Calculated properties

monoclinic B$_2$S$_2$O$_9$ (C2, #5) by r²SCAN+rVV10 -> density 2.81 g/cm³, energy above competing phases -56 meV/atom, cohesive energy 5.20 eV/atom
CoCuGe2 (P21) by r2SCAN -> density 8.34 g/cm³, energy above competing phases 247 meV/atom, cohesive energy 3.90 eV/atom, states at Fermi level 0.28 per eV per atom
Sc2Te3 (R-3m) by r²SCAN+D4 -> density 5.19 g/cm³, energy above competing phases 58 meV/atom [lab value: Sc2Te3 (hexagonal): density = 5.29 g/cm³ (298 K)]
rhombohedral KY$_2$ThSb$_2$Te$_2$ (R3m, #160) by r²SCAN+rVV10 -> density 6.01 g/cm³, energy above competing phases 27 meV/atom, cohesive energy 4.75 eV/atom, states at Fermi level 0.25 per eV per atom
orthorhombic lutetium tin sulfide (Lu$_2$SnS$_4$) (Pnma, #62) by r²SCAN+rVV10 -> density 5.84 g/cm³, energy above competing phases 67 meV/atom, cohesive energy 5.29 eV/atom
V6TcRh (I4/mmm) by r2SCAN -> density 7.92 g/cm³, energy above competing phases 13 meV/atom, cohesive energy 5.29 eV/atom, states at Fermi level 0.53 per eV per atom
monoclinic Co$_{16}$CP$_{15}$ (Cm, #8) by PBEsol -> density 6.76 g/cm³, energy above competing phases 62 meV/atom, states at Fermi level 0.51 per eV per atom
hexagonal Ta$_3$SiB$_4$ (P$\bar{6}$m2, #187) by r2SCAN -> density 11.78 g/cm³, energy above competing phases 62 meV/atom, cohesive energy 7.33 eV/atom, states at Fermi level 0.21 per eV per atom
tetragonal SrLaAlTiO$_6$ (P4bm, #100) by r2SCAN -> density 5.79 g/cm³, cohesive energy 6.63 eV/atom
half-Heusler LiGaSn (F$\bar{4}$3m, #216) by r2SCAN -> density 5.11 g/cm³, energy above competing phases -50 meV/atom, cohesive energy 2.86 eV/atom, states at Fermi level 0.03 per eV per atom
Li2CdGeO4 (I-42m) by r2SCAN -> density 4.76 g/cm³, energy above competing phases 12 meV/atom, cohesive energy 4.33 eV/atom
alpha-gadolinium(III) sulfide by r2SCAN -> density 6.12 g/cm³, energy above competing phases -39 meV/atom, cohesive energy 5.74 eV/atom [lab value: density = 6.19 g/cm³ (orthorhombic)]
tetragonal copper tantalum oxide (Cu$_6$TaO$_8$) (I422, #97) by r2SCAN -> density 6.02 g/cm³, energy above competing phases 124 meV/atom, cohesive energy 4.77 eV/atom, states at Fermi level 0.31 per eV per atom
tetragonal ordered Cs$_{0.5}$Rb$_{0.5}$BaHfTaO$_6$ (P$\bar{4}$m2, #115) by r2SCAN -> density 8.28 g/cm³, energy above competing phases 27 meV/atom, cohesive energy 6.65 eV/atom
BeGa4P4Se (Pmn21) by r2SCAN -> density 4.14 g/cm³, energy above competing phases 19 meV/atom, cohesive energy 3.71 eV/atom
orthorhombic potassium magnesium sulfide (K$_2$MgS$_2$) (Ibam, #72) by r2SCAN -> density 2.00 g/cm³, energy above competing phases -35 meV/atom, cohesive energy 3.38 eV/atom
rhombohedral Sc$_6$B$_8$NCl (R3m, #160) by r2SCAN -> density 3.76 g/cm³, energy above competing phases 43 meV/atom, cohesive energy 6.12 eV/atom, states at Fermi level 0.28 per eV per atom
triclinic La$_{16}$Ni$_7$VO$_{24}$F$_{16}$ (P1, #1) by r²SCAN+U -> density 6.43 g/cm³, energy above competing phases 136 meV/atom
monoclinic thallium niobium oxide (TlNbO$_4$) (C2/c, #15) by r2SCAN -> density 8.04 g/cm³, cohesive energy 5.30 eV/atom
Sc3Hf6Co8 (I4/mmm) by r2SCAN -> density 10.11 g/cm³, energy above competing phases 17 meV/atom, cohesive energy 5.54 eV/atom, states at Fermi level 0.52 per eV per atom
monoclinic La$_2$CdAs$_2$P$_2$ (P2$_1$, #4) by r2SCAN -> density 5.70 g/cm³, energy above competing phases 54 meV/atom, cohesive energy 4.15 eV/atom
BeSc2SiO6 (P21/c) by r2SCAN -> density 4.32 g/cm³, energy above competing phases 202 meV/atom, cohesive energy 6.61 eV/atom
mercury thioindate thiospinel by r2SCAN -> density 5.66 g/cm³, energy above competing phases -27 meV/atom, cohesive energy 3.08 eV/atom [lab value: density = 5.79 g/cm³ (spinel, directly measured density)]
monoclinic Zn$_5$Si$_{28}$P$_4$ (P2/m, #10) by r²SCAN+rVV10 -> density 2.66 g/cm³, cohesive energy 4.27 eV/atom
cubic Mn$_3$Fe$_4$Co$_9$ intermetallic (Pm$\bar{3}$m, #221) by r2SCAN -> density 8.25 g/cm³, energy above competing phases 0 meV/atom, cohesive energy 4.63 eV/atom, states at Fermi level 0.20 per eV per atom
orthorhombic nickel(II) dichromate (Cmcm, #63) by r²SCAN+U+rVV10 -> density 3.08 g/cm³, energy above competing phases 59 meV/atom
rhombohedral rhodium tin sulfide (Rh$_2$Sn$_3$S$_3$) (R$\bar{3}$, #148) by r²SCAN+rVV10 -> density 6.62 g/cm³, energy above competing phases -48 meV/atom, cohesive energy 4.56 eV/atom
RbTa22Nb4S4 (P4/mmm) by r2SCAN -> density 12.77 g/cm³, energy above competing phases 12 meV/atom, cohesive energy 7.22 eV/atom, states at Fermi level 0.91 per eV per atom
scheelite-type gadolinium orthovanadate by r2SCAN -> density 6.18 g/cm³, energy above competing phases 22 meV/atom, cohesive energy 6.57 eV/atom [lab value: GdVO4 (zircon, I41/amd): density = 5.48 g/cm³ (single crystal)]
monoclinic zirconium tin oxide (ZrSn$_2$O$_4$) (P2$_1$/c, #14) by r²SCAN+rVV10 -> density 5.91 g/cm³, energy above competing phases 54 meV/atom, cohesive energy 5.88 eV/atom
cubic lead yttrium oxide (Pb$_2$Y$_2$O$_7$) (Fd$\bar{3}$m, #227) by r2SCAN -> density 7.71 g/cm³, energy above competing phases -35 meV/atom, cohesive energy 5.39 eV/atom
orthorhombic GeIrO$_4$ (Cmmm, #65) by r2SCAN -> density 9.02 g/cm³, energy above competing phases 99 meV/atom, cohesive energy 5.01 eV/atom, states at Fermi level 0.24 per eV per atom